DFT results

When an In atom (bonded to 5 O at 2.10 to 2.20 Å) in amorphous InGaZnO₄ generated with a cooling rate of 270 K/ps (defect-free, quenched sample 1) is calculated with r2SCAN meta-GGA (remark: such values missed their lab check, which had only other elements; a learned potential made the glass), the ¹¹⁵In C_Q is 235 MHz and the EFG tensor asymmetry is 0.29.

When the reaction Ge2H6(g) → GeH3* + GeH3* (dissociative adsorption; the two halves go to facing atoms of two dimer rows) at whichever two nearby dimer atoms give the lowest path (bare Ge and bare Ge) on biaxially strained (−3.0%) clean Ge(001)-(2×1) (2.41 nm² cell) is calculated with HSE06-D3(BJ)//r2SCAN+rVV10 (remark: not checked against measurements), the adsorption energy prior to reaction, negative for binding is -0.80 eV and the reaction energy relative to the separated reactants is -1.64 eV.

When the reaction Mo(C6H6)2 → Mo(C6H6)* + C6H6* on Co (0001), bare (0.84 nm² cell, gas at 10 Pa) is calculated with transition-state theory on optB88-vdW//r2SCAN+rVV10 (remark: r2SCAN+rVV10 missed its lab check on sticking probabilities; a higher saddle may lie on the way; crowded by its periodic images; the adsorbed molecule has a nearly broken bond; the saddle covers only part of the step; with estimated vibrations), the common logarithm of the forward reaction rate coefficient (per second, from the adsorbed state) at 250 °C is 3.8.

When Yb in place of Al at the 180° domain wall on (21-30) in wurtzite AlN (an IDB* with a kink every 2½ cells, whose step moves those kinks, charge 0, one defect per 82 Å² of wall) is calculated with LDA on r2SCAN+rVV10 geometries (remark: not checked against measurements), the E_b (wall step through the defect, easier direction) is 0.767 eV, the E_b (wall step through the defect, harder direction) is 0.792 eV, the overall migration barrier of the domain wall past the defect in the easier direction is 1.096 eV, the ΔE_barrier for the DW to pass the defect, overall, harder direction is 1.123 eV and the E_b of the pristine domain wall (same wall area) is 0.976 eV.

When the aqueous conversion of [BiF3(H2O)2] (distorted square pyramidal, singlet) to [BiF3] (trigonal pyramidal, singlet) (balanced by liquid water) is calculated with r2SCAN-D4/SMD//B3LYP-D4 with no outer waters (remark: not checked against measurements), the standard Gibbs energy change (ΔG°, 25 °C) is 5.0 kJ mol⁻¹.

We ran rev-vdW-DF2 on the NiSi(111) slab with one Pd atom substituted at the Ni site 4.0 Å below its Ni/Si-terminated surface (axes b < a < c) and found that its Pd height above the topmost atoms of the clean surface is -3.92 angstrom, its Pd offset from the lattice site is 0.05 angstrom, its closest palladium–silicon contact distance is 2.37 angstrom, its closest palladium–nickel contact distance is 2.69 angstrom, its Pd Bader charge is -0.90 e and its Δr_max (host atoms) is 0.13 angstrom.

We ran rev-vdW-DF2 on Ti(CH3CH(CH3)O)(NH2) adsorbed on N/Ti-terminated TiN(100) and found that its d_min(Ti–N), adsorbate Ti to surface N is 1.87 angstrom, its minimum Ti(ads)-Ti(surf) bond distance is 2.88 angstrom, its d_min(O–Ti), adsorbate O to surface Ti is 2.21 angstrom, its d_min(N–Ti), adsorbate N to surface Ti is 2.26 angstrom, its r(C–C) within the adsorbate is 1.52 angstrom and its r(Ti–O) within the adsorbate is 1.91 angstrom.

When a free-standing 1.33 nm thick (111) film of cubic iridium in Fm-3m (6 atomic layers, 300 K, current along [10-1]) is calculated with RPBE on rescaled r2SCAN geometries (remark: not checked against measurements), the ballistic conductance per unit width for a Fermi level shift of -0.2 eV is 31.6 G₀/nm, the ballistic conductance per unit width for a Fermi level shift of -0.1 eV is 31.3 G₀/nm, the ballistic conductance per unit width for a Fermi level shift of +0.1 eV is 31.3 G₀/nm and the ballistic conductance per unit width for a Fermi level shift of +0.2 eV is 29.0 G₀/nm.

We ran r2SCAN+rVV10 on a C atom (in C4H10O3P; bonded to 3 H and C) of reacted BuPO3H2 (split into C4H10O3P (on Hf) and H (on O)) on hydroxylated monoclinic HfO2(-111), with 2.3 terminal OH and 2.3 bridging OH per nm² (coverage 0.76 per nm²) (remark: other products may be lower) and found that its C–H bond length is 1.09 angstrom, its bonded C–C distance is 1.52 angstrom and its vertical position with respect to the top non-H surface atom prior to adsorption is 3.4 angstrom.

We ran rev-vdW-DF2 on an ordered monolayer of the aminosilane C12H29NSi (O-H* + R-SiMe2(NMe2) → O-SiMe2R* + HNMe2, R = octyl) on hydroxyl-terminated α-Al₂O₃(0001) (bridging OH, 15.3 nm⁻²) (2.56 molecules per nm², 2 per cell) (remark: not checked against measurements) and found that its energy change per molecule on reaction of the gas with the uncoated surface (negative if energy is released) is -0.77 eV and its grafting energy per unit area from the vapour onto the ungrafted surface (negative = favourable) is -2.0 eV/nm².

We ran PBE0-D3(BJ) on r2SCAN+rVV10 geometries on the reaction Hf-O + HF → Hf-F + H-O of one molecule with one Hf-O bond in amorphous Hf2Si2O5N2 (at one 1.89 Å bond picked as typical, with the attacked Hf bonded to 3 O and 2 N, and the leaving O to 1 Si and 1 Hf at an angle of 157° to the bond) (remark: the same calculation in r2SCAN+rVV10 missed its lab check on reaction energies; a learned potential made the glass; the search is unsure in glasses with a metal; the attacked bond doesn't fully break) and found that its ΔE_rxn (vs. free molecule + empty glass, negative = favourable) is -0.12 eV.

We ran a collision-limit estimate on PBE0-D3(BJ) on the gas-phase reaction CuCl(thf) → CuCl + THF (thf: tetrahydrofuran) (remark: not checked against measurements) and found that its upper bound on log10(k∞/s⁻¹) at 200 °C is 2.7, its upper bound on log10(k∞/s⁻¹) at 300 °C is 5.2 and its upper bound on log10(k∞/s⁻¹) at 400 °C is 7.0.

When wurtzite GaN alloyed with Zn and Ti at 25% and 25% of the cation sites, respectively (stress-free, one quasi-random Ga24Zn12Ti12N48 cell) is calculated with DFT-LDA (remark: not checked against measurements), the static dielectric constant perpendicular to c at fixed strain is 12.51 and the static dielectric constant along c at fixed strain is 14.38.

We ran r2SCAN+rVV10//rev-vdW-DF2 on the reaction NbI5(g) + 2 SiHCl3(g) + 9/2 H2(g) → NbSi2(s) + 6 HCl(g) + 5 HI(g) (remark: this method missed its lab check, putting depositions too far uphill) and found that its electronic energy change of the reaction, ΔE is 6.55 eV, its reaction free energy at 200 °C with each gas at 1 bar is 3.98 eV, its reaction free energy at 300 °C with each gas at 1 bar is 3.48 eV and its reaction free energy at 400 °C with each gas at 1 bar is 2.99 eV.

We ran HSE06-D3(BJ)//r2SCAN+rVV10 on a full inhibitor layer of FC6H4NH2 (bound by FC6H4NH2 → C6H5NF* + H*, opening a bond of the surface) on methyl-functionalized amorphous SiO₂ (model of SiOCH) with 2.8 Si-CH₃/nm² and 1.4 OH/nm² (1.45 nm² cell, 3.4 molecules per nm²) (remark: r2SCAN+rVV10 missed its lab check on layers' densities and losses; one patch of a glass that a learned potential made; the slab may have a lower form; this layer may not form) and found that its average ΔE of reaction per molecule is -0.58 eV and its ΔE_r of re-attaching the weakest-held molecule is -0.28 eV.

We ran PBEsol on HSE06 geometries on a vacancy of Ga next to interstitial H in wurtzite GaN in P63mc (charge 0, spin 1, about Cs symmetry, nucleus: Ga with 4 N at 1.93 to 1.95 Å, 1.93 Å from the atom with the most spin, mean of 2 alike, the lower in isotropic coupling's size of 2 such) (remark: the isotropic part lacks core polarization) and found that its isotropic hyperfine parameter a(⁶⁹Ga) is -40.4 MHz and its b(⁶⁹Ga) (axial hf term, A∥ = a + 2b) is 0.86 MHz.